Calculated properties

* IGZO [R3m, no. 160], Na<sub>Zn</sub>: r²SCAN with HSE06 band edges + a polaron self-interaction correction (remark: such peaks were too low in GaN; this method missed its lab check on levels) emission peak energy for radiative electron capture in charge state 0 1.52 eV
* α-cristobalite SiO<sub>2</sub>(101) with a single-silanol density of 4.9 nm⁻², band of the Hf-O stretch of OH bonded to Hf (one mode per cell) at the reacting site after the step Hf-O-H* + SiH3(NiPr2) → Hf-O-SiH3* + HNiPr2 (earlier: HfCl4 binds at O-H and loses Cl as HCl, then H2O replaces the grafted group's Cl with OH, releasing HCl (three times)), 1.6 nm² surface cell: r²SCAN+rVV10 (remark: the product may have lower forms) d<sub>avg</sub> of the bonds involved in the stretching mode 2.023 angstrom, bond-parallel Cartesian force constant k<sub>∥</sub> between the two bonded atoms 14.6 eV/Å²